Simulation summary

compound & space group & functional & electron mass (along b) [m_e] & electron mass (at 15° from [10−1]) [m_e] & electron mass (at 22° from [101]) [m_e] \\
\hline
ZrTeS$_{4}$ & P2/m & r2SCAN+rVV10 & 0.26 & 0.89 & 2.4 \\